Task: estimate the linear response in r2SCAN result for Y<sub>4</sub>Ni<sub>3</sub>Zn (Pmm2, #25).
Answer: λ 0.44

Task: estimate the linear response in r2SCAN result for Ti<sub>2</sub>V<sub>3</sub>C<sub>5</sub> (C2/m, #12).
Answer: λ 0.62